Calculated properties

c-In$_{2}$O$_{3}$, point defect N$_{i}$, 1×10²⁰ cm⁻³ of defects in the +3 charge state, neglecting phonon-carrier scattering | HSE06 (partly with r²SCAN force constants) + T-matrix and Boltzmann transport (remark: the same calculation in r2SCAN missed its lab check on dopants that give free carriers; the defect's scattering is probably a little low; rough, as an atom is too loosely held to be harmonic) | lattice thermal conductivity at 300 K with a boundary scattering length of 20 nm: 3.13 W/m-K | lattice thermal conductivity at 300 K with a boundary scattering length of 100 nm: 4.73 W/m-K | lattice thermal conductivity at 300 K with a boundary scattering length of 1000 nm: 7.57 W/m-K
TiSi (Pnma, orthorhombic), point defect Sb$_{Si}$ | optB86b-vdW on r²SCAN geometries (remark: not checked against measurements) | solution energy of Sb relative to bulk Sb and bulk Si: 1.88 eV
monoclinic Ga$_{2}$O$_{3}$, nearest-neighbor Al$_{Ga}$–Zn$_{Ga}$ pair, charge 0, spin 1/2, on the Ga site with 4 O at a mean 1.84 Å and the Ga site with 6 O at a mean 2.00 Å, about C1 symmetry, nucleus: Ga with 6 O at 1.93 to 2.09 Å, 3.43 Å from the atom with the most spin | r²SCAN on HSE06 geometries | e²qQ/h for ⁶⁹Ga: -13.6 MHz | spin density integrated over the atom's Voronoi cell: -0.002 electrons
CH$_{3}$NCH$_{2}$ adsorbed on the Al/Cu-terminated (101) surface of θ-CuAl$_{2}$ | RPBE//rev-vdW-DF2 (remark: the same calculation in rev-vdW-DF2 missed its lab check on binding energies) | adsorption free energy in the harmonic approximation at 200 °C and 10 Pa: 0.69 eV | adsorption free energy in the harmonic approximation at 300 °C and 10 Pa: 0.97 eV | adsorption free energy in the harmonic approximation at 400 °C and 10 Pa: 1.24 eV
Si-I, nearest-neighbor Sn$_{Si}$–Zn$_{Si}$ pair, lowest-energy configuration for each charge state | r²SCAN | relaxation volume in charge state -2 with the Fermi level at the valence band maximum: 12.4 Å^3 | relaxation volume in charge state -2 with the Fermi level at the conduction band minimum: 18.1 Å^3 | strain derivative of the defect formation energy, dE_f/dε, for biaxial tension in the (001) plane, q = -2, E$_{F}$ at the VBM: -95 meV/% | strain derivative of the defect formation energy for uniaxial stress along [110] (tensile strain positive), charge state -2, E$_{F}$ at the VBM, minimum over defect orientations: -48 meV/% | max. dE_f/dε over orientations (uniaxial stress ∥ [110], tensile ε > 0, q = -2, E$_{F}$ = E$_{VBM}$): -41 meV/%
non-crystalline Ga-Zn oxide of metal composition Ga:Zn = 5:1, O atom (bonded to 3 Ga; 3.88 Å from the defect) at interstitial H (charge +1; as a hydroxyl; nearest metals Ga at 2.4 Å, Ga at 2.5 Å, Ga at 2.9 Å, Ga at 3.1 Å and Zn at 3.3 Å) | LAK on r²SCAN geometries (remark: such values missed their lab check; a learned potential made the glass; the sign means little, as η is near 1) | ¹⁷O quadrupolar coupling constant C_Q: 4.49 MHz
wurtzite GaN (P6$_{3}$mc, hexagonal), nearest-neighbor Mn$_{Ga}$–Va$_{N}$ pair, lowest-energy configuration for each charge state | HSE06 (remark: not checked against measurements) | P$_{min}$ (q = 0), lowest principal value of the elastic dipole tensor P$_{ij}$ (P > 0 for expansion): -0.4 eV | second-largest principal component of the elastic dipole tensor for charge state 0 (positive if the defect expands the lattice): -0.3 eV | maximum eigenvalue of the elastic dipole tensor P$_{ij}$ for q = 0 (positive = expansive): 0.1 eV
cubic Y$_{2}$O$_{3}$, nearest-neighbor Ca$_{Y}$–Ge$_{Y}$ pair, charge +1, spin 1/2, on the Y site with 6 O at a mean 2.28 Å and the Y site with 6 O at a mean 2.28 Å, about C1 symmetry, nucleus: Ca with 6 O at 2.32 to 2.60 Å, part of the defect, 2.38 Å from the atom with the most spin | HSE06 (remark: the isotropic part lacks core polarization) | ⁴³Ca Fermi contact coupling: 2.70 MHz | anisotropic ⁴³Ca hyperfine constant b (A∥ = a + 2b): -0.11 MHz
HfZrO$_{4}$ (Pc, monoclinic), nearest-neighbor F$_{O}$–W$_{Hf}$ pair, polar orthorhombic phase, Hf and Zr in alternate (001) planes, charge 0, spin 3/2, on the O site with 2 Hf and 1 Zr at a mean 2.11 Å, about C1 symmetry, nucleus: W with 5 O at 2.04 to 2.16 Å and 1 F at 2.20 Å, part of the defect and with the most spin | DD-PBE0 on HSE06 geometries (remark: transition-metal guests' couplings missed their lab check; the orbital term is left out, and may be large; the isotropic part lacks core polarization) | dipolar hyperfine constant T(¹⁸³W) (A∥ = A$_{iso}$ + 2T): 3.05 MHz
Si0.5Ge0.5(100)-(2×1), with one H on each dimer atom, then modified (added HF: 4.9 per nm²), recoil ejection of GeH2SiF3 from the surface, kick along the outward normal to the group GeH2SiF3 as a whole, which has 1 Ge-Si bond to the surface and whose Ge lies 1.66 Å below the highest atom, 1.22 nm² cell at 0 K, one trajectory after a recoil of 4.507 eV | r²SCAN molecular dynamics (remark: may be off, as the trajectory didn't conserve energy well) | spin magnetic moment within the atom-centered spheres of the GeH$_{2}$SiF$_{3}$ at 22.3 fs into the trajectory: 0.00 Bohr magnetons | spin magnetic moment within the atom-centered spheres of the GeH$_{2}$SiF$_{3}$ at 47.8 fs into the trajectory: 0.00 Bohr magnetons | spin magnetic moment within the atom-centered spheres of the GeH$_{2}$SiF$_{3}$ at 76.3 fs into the trajectory: 0.00 Bohr magnetons | spin magnetic moment within the atom-centered spheres of the GeH$_{2}$SiF$_{3}$ at 110.8 fs into the trajectory: 0.00 Bohr magnetons | spin magnetic moment within the atom-centered spheres of the GeH$_{2}$SiF$_{3}$ at 161.8 fs into the trajectory: 0.00 Bohr magnetons | spin magnetic moment within the atom-centered spheres of the GeH$_{2}$SiF$_{3}$ at 404.8 fs into the trajectory: 0.42 Bohr magnetons
wurtzite AlN:O with 6.25% anion-site substitution and 2.08% of cation sites vacant for charge compensation, (0001) film at -2% biaxial strain, Al47N45O3 cell, lowest unconstrained path found for polarization reversal in 48 formula units | HSE06 on r²SCAN+rVV10 geometries | theoretical energy gap (at the transition state): 4.8 eV
RuAl (Pm$\bar{3}$m, cubic), Cu–Cu solute pair (both atoms on Ru lattice sites), CsCl-type lattice, 108-site supercell, 5.19 Å apart on sites 5.17 Å apart, with 1 host neighbour(s) in common | r²SCAN | relaxation volume difference ΔΩ$_{rel}$ (pair minus sum of isolated defects): -0.2 Å^3 | maximum displacement d$_{max}$ of the host atoms: 0.06 Å | Cu Bader charge: -0.75 e | shortest Cu-Al interatomic distance: 2.60 Å | off-centre shift of copper relative to its lattice site: 0.01 Å